compound  space group  system  method  remark  result
(2×2)-O/Ru(0001) (0.25 ML, hcp hollow)  -  surface Ru atom (bonded to 9 Ru, and to I of the adsorbate; 1.2 Å below the adsorbate-free surface's top heavy atom; one of 2 alike) beside intact adsorbed HfI4, coverage 0.99 per nm²  r²SCAN ΔSCF on r²SCAN+rVV10 geometries  its lab check passed, but had no case like this; partly dissociated, with a bond stretched by over 18%; a bond of the surface opens  Fermi-referenced Ru 3d5/2 XPS binding energy calibrated to a single measured peak 279.56 eV; Ru 3d5/2 BE shift from the substrate signal -0.43 eV; Ru 3d5/2 initial-state shift vs. the substrate line -0.39 eV; final-state contribution to the Ru 3d5/2 core-level shift relative to the substrate peak -0.04 eV
OH-terminated amorphous HfO2 (6.7 OH nm⁻²)  -  reaction O-H* + Hf(MeCp)2Me(OMe) → O-Hf(MeCp)2(OMe)* + CH4 (Hf(MeCp)2Me(OMe) = methoxo(methyl)bis(methylcyclopentadienyl)hafnium) at a full inhibitor layer of bis(dimethylamino)dimethylsilane (bound by SiMe2(NMe2)2 + H* → SiC4H12N* + C2H7N; 1.7 per nm²), 1.19 nm² cell, gas at 10 Pa  transition-state theory on HSE06-D3(BJ)//r²SCAN+rVV10  not checked against measurements; a surface atom is drawn up, over an unknown barrier; an unconfirmed saddle; one patch of a glass that a learned potential made; the separated products may be too high; with estimated vibrations  log10 of the net turnover frequency in s⁻¹ at 150 °C, neglecting competing reactions -21.9; log10 of the net turnover frequency in s⁻¹ at 250 °C, neglecting competing reactions -18.7; log10 of the net turnover frequency in s⁻¹ at 350 °C, neglecting competing reactions -16.5
the gas-phase ion-pair formation e⁻ + IrOCl3 → IrCl3⁺ + O⁻ + e⁻  -  -  ωB97M-V//ωB97X-D3(BJ)  not checked against measurements; a ground state's spin is unsure  Eth (thermochemical, 0 K) 11.77 eV
hydrogenated amorphous silicon carbide (a-SiC:H, 42 at.% H, Si40C44H60 cell)  -  reaction Si-H + H2 → Si-H + H2 of one molecule with one Si-H bond, at one 1.47 Å bond picked for a low transition state, with the attacked Si bonded to 1 H and 3 C, and the leaving H to 1 Si, before the molecule comes  r²SCAN+rVV10  the glass is a bond-switching model  Bader charge on Si at the site of attack 2.72 e; QTAIM charge of the leaving H atom -0.67 e
bare W(110) surface  -  reaction Mo(CO)6 → Mo(CO)6* (between the inhibitors) at a full inhibitor layer of isopropanol (bound by iPrOH → C3H7O* + ½ H2; 4.0 per nm²), less one molecule per cell,, 1.48 nm² cell  rev-vdW-DF2//r²SCAN+rVV10  not checked against measurements; the inhibitors move aside, over an unknown barrier  ΔE_rxn (separated reactants → adsorbed products) -3.80 eV
reaction ZrF(OH)2(g) + e⁻ → ZrF(OH)⁻(g) + OH(g)  -  -  B2GP-PLYP-D3(BJ)//ωB97X-D3(BJ)  not checked against measurements  Eth (thermochemical, 0 K) 4.94 eV
Ba-doped polar orthorhombic ZrO2 (Pca2₁) with Ba on 3.12% of cation sites and charge-compensating vacancies on 1.56% of O sites  -  (111) film at +3% biaxial strain, one quasi-random Zr31BaO63 cell, single domain, axis 1 the long one and 3 along the polarization as counted from fluorite  r²SCAN+rVV10  not checked against measurements  stiffness coefficient C44 69 GPa; stiffness coefficient C55 40 GPa; stiffness coefficient C66 76 GPa
Ga(OH)F(H2O)–OGa(OH)2(H2O) + H2O (aqueous Ga–O cleavage, Ga2O3 cluster model)  -  3 further explicit waters, in pure water, hydrolysis  LC-ωPBE-D3(BJ)/SMD//B3LYP-D4  this method missed its lab check; includes the metal's uptake of water; the metal may hold too few waters; forms with a further bridge, which can be much lower, were left out  ΔG(separated reactants → reactant complex) at 25 °C -9.1 kJ/mol; ΔGTS relative to the free reactants for Ga–O bond scission at 25 °C 21.4 kJ/mol; product-complex free energy at 25 °C, referenced to the free reactants 0.1 kJ/mol
hexagonal GaN  -  pair made of Ge on the Ga site and a H interstitial defect, in its lowest form at each charge  r2SCAN meta-GGA  the pair may not be bound; not checked against measurements  lowest eigenvalue of the elastic dipole tensor in charge state +2, with the Fermi level at the VBM (positive for lattice expansion) 7.3 eV; second-largest principal value of the elastic dipole tensor Pij at q = +2 with the Fermi level at the valence band edge (positive sign for expansion) 9.6 eV; largest principal value of the elastic dipole tensor in charge state +2 with the Fermi level at the VBM (positive for lattice expansion) 10.1 eV
HfNi2Si2  I4/mmm  -  r²SCAN + Boltzmann transport  this method missed its lab check  electron mean free path λ along a at 295 K, from the ρλ product and the phonon-limited resistivity 7.73 nm; electron mean free path λ along c at 295 K, from the ρλ product and the phonon-limited resistivity 8.64 nm; current-weighted electron mean free path along the a axis at 295 K 8.69 nm; current-weighted electron mean free path along the c axis at 295 K 9.47 nm
amorphous InGaZnO4 (cooled at 270 K/ps)  -  In atom (neighbours O at 2.10, 2.10, 2.13 and 2.14 Å; H at 2.06 Å; nearest metal Zn at 3.05 Å; 2.06 Å from the defect) at interstitial H (charge 0; as H on metal; nearest metals Zn at 1.8 Å, In at 2.1 Å, In at 2.7 Å, Ga at 3.2 Å and In at 3.5 Å)  r2SCAN meta-GGA  a learned potential made the glass; the structure isn't a minimum in HSE06; this form is never the stable one in HSE06  s-projected atomic spin population (PAW sphere) -0.009 electrons; p-orbital spin population in the atom's PAW sphere 0.006 electrons; on-site d spin population (PAW sphere) 0.018 electrons
amorphous SiO2 with a surface OH density of 4.1 nm⁻²  -  C atom (bonded to 3 H and O; one of 4 alike) of intact adsorbed Hf(OMe)4, coverage 0.69 per nm²  PBEsol ΔSCF on r²SCAN+rVV10 geometries  its lab check passed, but had no case like this; one small patch, and a learned potential made the glass; the surface is metastable, as it has a lower form  C 1s XPS binding energy referred to the vacuum level of the surface before adsorption and calibrated to a single measured peak 291.60 eV